Compound; Symmetry; Case; Theory; Remark; Result
Cu₂ZnSnS₄ (copper zinc tin sulfide); Ama2, No. 40; -; MS-B86bl; -; electronic density of states near the Fermi level (within about 0.4 eV) 0.288 states/eV per atom
PbMgS₂ (lead magnesium sulfide); P3m1, No. 156; -; HSE06@PBE; -; computed Eg (direct) 2.325 eV
Ag₂ZnGa₂S₅ (silver zinc gallium sulfide); Cm, No. 8; -; PBEsol; -; heat of formation -0.56 eV atom⁻¹
Mg₂Ta₂O₇ (magnesium tantalum oxide); C2/m, No. 12; -; MACE-MPA-0 (machine-learned potential); -; bulk elastic modulus 104 GPa
I2Br; C2; -0.5% uniaxial strain along [100]; r²SCAN+D3(BJ); -; "cell parameter a 6.984 Å; length of lattice vector b 5.560 Å; c-axis lattice parameter 12.78 Å; ρ_calc 4.574 g cm⁻³; average nearest-neighbor distance 2.758 Å; d_min(I–first shell) 2.713 Å"
C₁₀H₈Br₂Cl₂N₂Pd; P-1, No. 2; at p = 0.5 GPa; HSE06+D3(BJ); without LO-TO splitting; highest phonon wavenumber at q = 0 (without LO–TO splitting) 3249 cm^-1
CdTeO₄; Pmn2₁, No. 31; -; LDA; doubtful: it includes the strain energy of another functional's geometry; heat of formation -1.14 eV atom⁻¹
KTlO (potassium thallium oxide); C2/m, No. 12; ε_[100] = +1.6%, uniaxial; N12; -; computed energy band gap 1.21 eV
La₃Cu₃Sb₄ (lanthanum copper antimonide); I-43d, No. 220; under biaxial strain of +0.75% in the (110) plane; r²SCAN; -; "ρ_calc 7.440 g cm⁻³; average nearest-neighbor distance 2.823 Å; d_min(Cu–first shell) 2.728 Å; longest Cu–neighbour distance in the first coordination sphere 3.045 Å; εzz (z normal to the (110) plane) -0.433 %"
Hf₂InSi₂ (hafnium indium silicide); Immm, No. 71; -; PET-OMat-S (machine-learned potential); -; atomic volume 18.5 Å³/atom
Mg8SeTe7; Pmm2; +4.5% uniaxial strain along [010]; r²SCAN; -; me* 0.23 m₀
intermetallic MoCrPt₆; P4/mmm, No. 123; -; LDA; -; total magnetic moment per atom 0.49 μ_B/atom